First-principles data

At the ωB97X-D3(BJ) level, the reactant complex (RC) for the ligand-exchange reaction RhF6 + SiCl4 → RhClF5 + SiCl3F in the gas phase (quartet) shows a length of the Rh–F bond that is cleaved in the reaction of 2.03 Å, a Rh–F Mayer BO (bond cleaved in the reaction) of 0.39, a length of the Si–Cl bond that is cleaved in the reaction of 2.30 Å, a Si–Cl Mayer BO (bond cleaved in the reaction) of 0.70, a r_Rh–Cl (bond formed during the reaction) of 3.75 Å and a Mayer bond order of the new Rh–Cl bond made by the reaction of 0.00.